Simulation summary

Li1 Mo1 Nb1 O6 (Pc, #7); r2SCAN; calculated Kane energy parameter of the lowest vertical band-to-band transition: 0.03 eV
F4 Ge1 Sn1 (P2₁, #4); the Bethe-Salpeter equation (on r²SCAN's bands); BSE binding energy of the lowest singlet exciton: 0.904 eV; E(first bright exciton) − E(S_1): 0.000 meV; energy of the first non-dark singlet exciton relative to the lowest singlet: 0.000 meV; first bright exciton's total oscillator strength: 5.50 per nm³; lowest bright exciton oscillator strength for optimally polarised light: 16.5 per nm³; ΔE_ST: 993.3 meV
As1 Pd1 Zr1 (Pnma, #62); r2SCAN; √⟨v_F²⟩: 2.93 10⁵ m/s; ω_p,max/ω_p,min: 1.31
C3 Ta1 Zr2 (P3̄m1, #164); r2SCAN; crystal density: 8.96 g/cm³; energy relative to competing phases: 8 meV atom⁻¹; E_coh: 7.96 eV atom⁻¹; N(E_F): 0.23 per eV per atom
Hf1 Si1 V1 (P4/nmm, #129); PBEsol; ω_log: 22.0 meV; electron–phonon coupling constant times mean square phonon energy: 200 meV²
Al2 Ba1 In2 (I4/mmm, #139); r2SCAN; minimum over directions of the r2SCAN phonon-limited resistivity ρ at 300 K: 12.76 μΩ-cm; resistivity ratio of the least conductive to the most conductive direction at the r2SCAN level: 3.5; ρ_ph(77 K) from Ziman's formula with r2SCAN: 2.99 μΩ-cm; r2SCAN relative temperature coefficient of the electron-phonon resistivity, d(ln ρ)/dT, at 300 K: 0.357 % per K; τ_Drude(300 K): 17.9 fs; Drude plasma frequency calculated with r2SCAN: 4.04 eV
Na7(HPO4)2(PO4) (Pmn21); r²SCAN, of the electrons alone, at long wavelengths; RI: 1.472; n_max − n_min: 0.037
OsIrB2 (P-6m2); r2SCAN; cell volume per atom: 10.5 Å^3/atom
Ga1 Sb3 Zr2 (P4̄m2, #115); phonons alone in r²SCAN, at 300 K; electronic mean free path ℓ at T = 300 K: 8.2 nm
α-AgGaO₂; HSE06; magnetic moment: 0.00 μ_B/atom
Ag1 As1 K2 (Cmcm, #63); r²SCAN+rVV10 with independent particles and r²SCAN+rVV10's gap; IPA optical dielectric constant: 7.29; variation of the optical absorption onset with polarisation: 0.15 eV
NaLi3I4 (Pca21); r²SCAN+rVV10; crystal density: 3.34 g/cm³; E_coh: 2.84 eV atom⁻¹
Br1 In1 Sb2 Se4 (P3m1, #156); r²SCAN+rVV10; DOS effective mass of electrons m_de: 0.21 mₑ; electron effective mass in the lightest direction: 0.14 mₑ; electron effective mass in the heaviest direction: 0.65 mₑ; energy separation to the next conduction band at the CBM: 0.89 eV; density of states effective mass of holes m_dh: 1.61 mₑ; smallest principal effective mass of holes: 0.45 mₑ
Al1 Pt1 Si1 (F4̄3m, #216), wavelength: 633, thickness: 10; PBE; chroma √(a*² + b*²): 13; solar absorptance α_s (flat surface): 37 %; luminous transmittance T_lum at a film thickness of 10 nm: 58 %; bandwidth of hyperbolic dispersion: 0.00 eV
F7 Y1 Zr1 (P2₁/m, #11); r2SCAN; magnetic moment: 0.00 μ_B/atom
Ho2 In1 Li1 (Fm3̄m, #225); r2SCAN (remark: 4f moments left out); maximum local magnetic moment: 0.06 μB; μ_0M_s: 0.03 T; spin polarization ratio at the Fermi energy (absolute value): 9 %